- KPtO$_6$I [P312], -0.75% biaxial strain in the (11-20) plane: DFT (PBEsol) E(ε) − E(0) 0.522 meV per atom, ⟨σ$_∥$⟩ (tension positive) -0.718 GPa
- YScIn2N4 [P4/mmm], +3.6% biaxial strain in the (001) plane: rSCAN E(ε) − E(0) 30.31 meV per atom, ⟨σ$_∥$⟩ (tension positive) 9.455 GPa
- MgAgAs-type ScAuSn, -3% uniaxial strain along [001], other dimensions held: DFT (PBEsol) E(ε) − E(0) 10.46 meV per atom, σ (uniaxial, tension positive) -5.045 GPa
- Be$_3$ZnSe$_4$ [P-43m], +1.5% biaxial strain in the (110) plane, other dimensions held: r2SCAN meta-GGA E(ε) − E(0) 4.600 meV per atom, ⟨σ$_∥$⟩ (tension positive) 2.661 GPa
- C [Fd-3m], -1.5% uniaxial strain along [110], other dimensions held: AM05 E(ε) − E(0) 4.985 meV per atom, σ (uniaxial, tension positive) -18.70 GPa
- L12 Pt3Ag [Pm-3m], +1.6% biaxial strain in the (001) plane: EAM (force field) E(ε) − E(0) 4.935 meV per atom, ⟨σ$_∥$⟩ (tension positive) 3.134 GPa
- GaAs, +4.5% uniaxial strain along [001], other dimensions held: BLYP E(ε) − E(0) 12.66 meV per atom, σ (uniaxial, tension positive) 3.476 GPa
- LiNbO$_2$ [P6$_3$/mmc], +2% biaxial strain in the (10-10) plane: SOGGA E(ε) − E(0) 7.568 meV per atom, ⟨σ$_∥$⟩ (tension positive) 6.769 GPa
- Cd$_2$SiS$_4$ [I-42m], +3% uniaxial strain along [100], other dimensions held: PET-OMat-S (machine-learned potential) E(ε) − E(0) 3.311 meV per atom, σ (uniaxial, tension positive) 1.371 GPa
- BiLi2RbBr3Cl3 [P1, #1], -0.5% (100) biaxial strain: r2SCAN meta-GGA E(ε) − E(0) 0.122 meV per atom, ⟨σ$_∥$⟩ (tension positive) -0.122 GPa
- γ-Si3N4 [Fd-3m], +2.4% uniaxial strain along [001]: DFT-LDA E(ε) − E(0) 6.200 meV per atom, σ (uniaxial, tension positive) 10.54 GPa
- InAlN2 [R3m], -0.8% biaxial strain in the (10-10) plane: PBEsol+D3 E(ε) − E(0) 1.537 meV per atom, ⟨σ$_∥$⟩ (tension positive) -2.426 GPa
- W$_2$ZnO$_4$ [Fd-3m], -2.25% biaxial strain in the (111) plane, other dimensions held: r2SCAN meta-GGA (remark: doubtful: two programs disagree under PBEsol) E(ε) − E(0) 18.40 meV per atom
- BC8 Si, +3% uniaxial strain along [001], other dimensions held: GFN1-xTB (tight binding) E(ε) − E(0) 7.059 meV per atom, σ (uniaxial, tension positive) 3.669 GPa
- BaMgOPo [P6$_3$mc], +3% biaxial strain in the (0001) plane: DFT-LDA E(ε) − E(0) 13.99 meV per atom, ⟨σ$_∥$⟩ (tension positive) 2.664 GPa
- Cd2Zn3S3Se2 [Imm2], +2% biaxial strain in the (010) plane: r²SCAN+D3(BJ)-ATM E(ε) − E(0) 6.544 meV per atom, ⟨σ$_∥$⟩ (tension positive) 2.288 GPa
- Zn$_2$SiO$_4$ [I-42m], +1% uniaxial strain along [001], other dimensions held: DFT-LDA E(ε) − E(0) 0.423 meV per atom, σ (uniaxial, tension positive) 1.164 GPa
- In$_3$Ga$_2$P$_3$Sb$_2$ [R3m], +1% uniaxial strain along [1-100]: PBEsol0+SOC E(ε) − E(0) 1.036 meV per atom, σ (uniaxial, tension positive) 1.158 GPa
- Si$_4$GeC$_3$ [P-43m], +0.8% biaxial strain in the (001) plane: HSE06 hybrid DFT E(ε) − E(0) 1.652 meV per atom, ⟨σ$_∥$⟩ (tension positive) 2.616 GPa
- SnCGeSi5 [Pmm2], +4.5% shear strain between [001] and [010]: PET-MAD-S 1.6 (machine-learned potential) E(ε) − E(0) 8.473 meV per atom, τ$_{shear}$ 3.169 GPa
- Ge$_5$SnS$_5$Te [P3m1], -1.2% biaxial strain in the (0001) plane: DFT-LDA E(ε) − E(0) 1.408 meV per atom, ⟨σ$_∥$⟩ (tension positive) -0.284 GPa
- CdAs2 [I4122], -0.75% uniaxial strain along [110]: DFT (PBEsol) E(ε) − E(0) 0.268 meV per atom, σ (uniaxial, tension positive) -0.465 GPa
- ordered KSe$_{0.5}$S$_{0.5}$ [P6$_3$mc], +4.5% biaxial strain in the (0001) plane: r2SCAN meta-GGA E(ε) − E(0) 17.76 meV per atom, ⟨σ$_∥$⟩ (tension positive) 1.839 GPa
- MgCN2 [R-3m], -1% biaxial strain in the (11-20) plane: PET-MAD-S 1.6 (machine-learned potential) E(ε) − E(0) 1.999 meV per atom, ⟨σ$_∥$⟩ (tension positive) -2.977 GPa